harmonic transition-state theory on optB88-vdW//rev-vdW-DF2 predicts that CHCCCH* → CHCCC* + H* on Mo(321) (remark: the same calculation in rev-vdW-DF2 missed its lab check on barriers) has a decadic logarithm of the forward rate coefficient in s⁻¹ at 200 °C of 6.2, a decadic logarithm of the forward rate coefficient in s⁻¹ at 300 °C of 7.5, a decadic logarithm of the forward rate coefficient in s⁻¹ at 400 °C of 8.3, a log10 of the reverse reaction rate per site in s⁻¹ at unit coverages and 300 °C of 4.1 and a log10 γ at 300 °C, γ = reaction probability per gas-surface collision of 0.0.

harmonic transition-state theory on RPBE//rev-vdW-DF2 predicts that the reaction Ru(cymene)(chd)* + O* → Ru(cyclo[CH2CHCHCHCHCH])(cymene)* + OH* on Ru(10-15) (chd: 1,3-cyclohexadiene, cymene: p-cymene) (remark: the barrier may be far too high, as the path may not begin at the reactant's lowest pose) has a log10(k_f/s⁻¹) at 200 °C, per site at unit coverages of -1.8, a log10(k_f/s⁻¹) at 300 °C, per site at unit coverages of 0.8, a log10(k_f/s⁻¹) at 400 °C, per site at unit coverages of 2.6 and a log10 of the reverse reaction rate per site in s⁻¹ at unit coverages and 300 °C of -1.4.

harmonic transition-state theory on rev-vdW-DF2 gives the reaction Rh(acac)(CO)2* → Rh(CO)2* + acac* on Rh(111) precovered with 3.8 NH per nm² (1.57 nm² cell, acac: acetylacetonate) (remark: this method missed its lab check on clean surfaces' barriers; may be too fast, as any rise to the separated fragments isn't counted) a decadic logarithm of the forward rate coefficient in s⁻¹ at 200 °C of 3.7, a decadic logarithm of the forward rate coefficient in s⁻¹ at 300 °C of 5.5, a decadic logarithm of the forward rate coefficient in s⁻¹ at 400 °C of 6.9 and a log10 of the reactive sticking probability at 300 °C, assuming no blocking by the layer of 0.0.

harmonic transition-state theory on RPBE//rev-vdW-DF2 predicts that the reaction Cu(cyclo[CCH2CH2CHCHCH2CH2CH])* → Cu* + cyclo[CCH2CH2CHCHCH2CH2CH]* on Al-terminated θ-CuAl2(001) (remark: the surface itself rearranges; the saddle has no imaginary mode on a rigid slab) has a decadic logarithm of the forward rate coefficient in s⁻¹ at 200 °C of 9.4, a decadic logarithm of the forward rate coefficient in s⁻¹ at 300 °C of 10.0, a decadic logarithm of the forward rate coefficient in s⁻¹ at 400 °C of 10.5 and a log10 of the reverse reaction rate per site in s⁻¹ at unit coverages and 300 °C of 9.4.

harmonic transition-state theory on optB88-vdW//rev-vdW-DF2 predicts that the transfer of the acetylacetonate ligand from adsorbed Al(N(CH3)2)2(acac) to the Al/Ni-terminated NiAl(110) surface to leave adsorbed Al(N(CH3)2)2 (acac: acetylacetonate) (remark: the same calculation in rev-vdW-DF2 missed its lab check on barriers; the saddle has no imaginary mode on a rigid slab; the barrier may be too low, as DFT didn't follow the whole path; the saddle is mainly another motion than the bond's breaking) has a decadic logarithm of the forward rate coefficient in s⁻¹ at 200 °C of 1.0, a decadic logarithm of the forward rate coefficient in s⁻¹ at 300 °C of 3.2, a decadic logarithm of the forward rate coefficient in s⁻¹ at 400 °C of 4.8, a log10 of the reverse reaction rate per site in s⁻¹ at unit coverages and 300 °C of 7.3 and a log10 γ at 300 °C, γ = reaction probability per gas-surface collision of 0.0.

harmonic transition-state theory on optB88-vdW//rev-vdW-DF2 predicts that the SiCH3* + H* -> CH4* + Si* step on the Ir(111) slab (remark: the same calculation in rev-vdW-DF2 missed its lab check on barriers) has a log10(k_f/s⁻¹) at 200 °C, per site at unit coverages of -10.2, a log10(k_f/s⁻¹) at 300 °C, per site at unit coverages of -6.1, a log10(k_f/s⁻¹) at 400 °C, per site at unit coverages of -3.3 and a log10 of the reverse reaction rate per site in s⁻¹ at unit coverages and 300 °C of -0.8.

harmonic transition-state theory on RPBE//rev-vdW-DF2 predicts that the elementary step CH3CHCH3* + * → CH3CCH3* + H* on C54-TiSi2(111) with Si termination has a decadic logarithm of the forward rate coefficient in s⁻¹ at 200 °C of 3.0, a decadic logarithm of the forward rate coefficient in s⁻¹ at 300 °C of 4.7, a decadic logarithm of the forward rate coefficient in s⁻¹ at 400 °C of 5.9 and a log10 of the reverse reaction rate per site in s⁻¹ at unit coverages and 300 °C of 10.9.

harmonic transition-state theory on optB88-vdW//rev-vdW-DF2 gives the reaction Ti(CH3CH(CH2)CH3)(N(CH3)2)2Cl* → Ti(CH3C(CH2)CH3)(N(CH3)2)2Cl* + H* on Al-terminated γ-TiAl(110) (remark: the same calculation in rev-vdW-DF2 missed its lab check on barriers; further bonds break past the saddle) a decadic logarithm of the forward rate coefficient in s⁻¹ at 200 °C of 1.2, a decadic logarithm of the forward rate coefficient in s⁻¹ at 300 °C of 3.3, a decadic logarithm of the forward rate coefficient in s⁻¹ at 400 °C of 4.8 and a log10 of the reverse reaction rate per site in s⁻¹ at unit coverages and 300 °C of 3.3.

harmonic transition-state theory on RPBE//rev-vdW-DF2 predicts that the formation of MoI3* and NH2* from Mo(NH2)I3* on the Mo/N-terminated (001) facet of β-phase Mo2N (remark: the program warned about an electronic state; close to its periodic image, so may depend on the cell's size; further bonds break past the saddle) has a decadic logarithm of the forward rate coefficient in s⁻¹ at 200 °C of 3.1, a decadic logarithm of the forward rate coefficient in s⁻¹ at 300 °C of 4.9 and a decadic logarithm of the forward rate coefficient in s⁻¹ at 400 °C of 6.1.

harmonic transition-state theory on r²SCAN+rVV10//rev-vdW-DF2 gives the reaction Ti(NH2)Br* → Ti(HBr)(NH)* on N/Ti-terminated TiN(100) (remark: the same calculation in rev-vdW-DF2 missed its lab check on barriers) a decadic logarithm of the forward rate coefficient in s⁻¹ at 200 °C of -20.7, a decadic logarithm of the forward rate coefficient in s⁻¹ at 300 °C of -14.5, a decadic logarithm of the forward rate coefficient in s⁻¹ at 400 °C of -10.1 and a lg(k_rev/s⁻¹) at 300 °C of 11.5.

harmonic transition-state theory on RPBE//rev-vdW-DF2 predicts that splitting of chemisorbed SiH3Cl into adsorbed SiH2Cl and a hydrogen adatom on Si-terminated MoSi2(112) with the tetragonal structure (remark: the reactant is unbound in this method, so this means little) has a decadic logarithm of the forward rate coefficient in s⁻¹ at 200 °C of 8.5, a decadic logarithm of the forward rate coefficient in s⁻¹ at 300 °C of 8.9 and a decadic logarithm of the forward rate coefficient in s⁻¹ at 400 °C of 9.3.

harmonic transition-state theory on rev-vdW-DF2 gives the ε-TaN(10-11) surface reaction Ta(NH2)Cl(ad) + H(ad) → Ta(NH2)(ad) + HCl(ad) (N termination) (remark: this method missed its lab check on barriers; freeing the products takes more than this barrier; only an estimate, as no saddle converged; a reactant or product has no intact minimum) a log10(k_f/s⁻¹) at 200 °C, per site at unit coverages of -18.7, a log10(k_f/s⁻¹) at 300 °C, per site at unit coverages of -13.1 and a log10(k_f/s⁻¹) at 400 °C, per site at unit coverages of -9.1.

harmonic transition-state theory on r²SCAN+rVV10//rev-vdW-DF2 predicts that Sc(cyclo[C(CH2)CHCHCHCH])* dissociation on Al/Sc-terminated Al3Sc(111) (yielding Sc* + cyclo[C(CH2)CHCHCHCH]*) (remark: the same calculation in rev-vdW-DF2 missed its lab check on barriers; a much lower path may exist; DFT didn't follow the whole path) has a decadic logarithm of the forward rate coefficient in s⁻¹ at 200 °C of -11.5, a decadic logarithm of the forward rate coefficient in s⁻¹ at 300 °C of -7.2, a decadic logarithm of the forward rate coefficient in s⁻¹ at 400 °C of -4.2 and a log10 of the reverse reaction rate per site in s⁻¹ at unit coverages and 300 °C of 4.9.

harmonic transition-state theory on optB88-vdW//rev-vdW-DF2 predicts that the reaction NH* + O* → OH* + N* on Si-terminated CoSi2(111) (remark: the same calculation in rev-vdW-DF2 missed its lab check on barriers) has a log10(k_f/s⁻¹) at 200 °C, per site at unit coverages of 8.1, a log10(k_f/s⁻¹) at 300 °C, per site at unit coverages of 8.9 and a log10(k_f/s⁻¹) at 400 °C, per site at unit coverages of 9.6.

harmonic transition-state theory on RPBE//rev-vdW-DF2 gives the reaction TaCp(CO)4* + H* → Ta(CO)4* + CpH* on Al-terminated Al3Ta(110) (remark: the surface itself rearranges; only an estimate, as no saddle converged) a log10(k_f/s⁻¹) at 200 °C, per site at unit coverages of -5.8, a log10(k_f/s⁻¹) at 300 °C, per site at unit coverages of -2.3, a log10(k_f/s⁻¹) at 400 °C, per site at unit coverages of 0.1 and a log10 of the reverse reaction rate per site in s⁻¹ at unit coverages and 300 °C of -13.1.

harmonic transition-state theory on RPBE//rev-vdW-DF2 predicts that the reaction W(Cp)* + H* → W* + CpH* on W(110) (remark: the saddle is only one stage's, and another may be higher; DFT didn't follow the whole path) has a log10(k_f/s⁻¹) at 200 °C, per site at unit coverages of -11.9, a log10(k_f/s⁻¹) at 300 °C, per site at unit coverages of -7.8, a log10(k_f/s⁻¹) at 400 °C, per site at unit coverages of -4.9 and a log10 of the reverse reaction rate per site in s⁻¹ at unit coverages and 300 °C of 3.6.

harmonic transition-state theory on rev-vdW-DF2 predicts that *SiCl2I2 → *SiClI2 + *Cl on NiSi2(111) (Si-terminated) (remark: this method missed its lab check on barriers; a lower path, on which other bonds change too, may exist) has a decadic logarithm of the forward rate coefficient in s⁻¹ at 200 °C of 5.4, a decadic logarithm of the forward rate coefficient in s⁻¹ at 300 °C of 6.8, a decadic logarithm of the forward rate coefficient in s⁻¹ at 400 °C of 7.8, a log10 of the reverse reaction rate per site in s⁻¹ at unit coverages and 300 °C of -3.8 and a log10 γ at 300 °C, γ = reaction probability per gas-surface collision of -5.7.

harmonic transition-state theory on r²SCAN+rVV10//rev-vdW-DF2 gives CHCNH2* dissociation to CCNH2* + H* on the NiSi(111) surface exposing both Ni and Si (remark: the same calculation in rev-vdW-DF2 missed its lab check on barriers) a decadic logarithm of the forward rate coefficient in s⁻¹ at 200 °C of -5.0, a decadic logarithm of the forward rate coefficient in s⁻¹ at 300 °C of -1.8, a decadic logarithm of the forward rate coefficient in s⁻¹ at 400 °C of 0.4, a log10 of the reverse reaction rate per site in s⁻¹ at unit coverages and 300 °C of -0.4 and a log10 γ at 300 °C, γ = reaction probability per gas-surface collision of 0.0.

harmonic transition-state theory on RPBE//rev-vdW-DF2 predicts that CH2C(O)CHNCH2O* → CH2NCHC(CH2)O* + O* on Cu(111) has a decadic logarithm of the forward rate coefficient in s⁻¹ at 200 °C of 0.9, a decadic logarithm of the forward rate coefficient in s⁻¹ at 300 °C of 2.9, a decadic logarithm of the forward rate coefficient in s⁻¹ at 400 °C of 4.3 and a log10 of the reverse reaction rate per site in s⁻¹ at unit coverages and 300 °C of 10.5.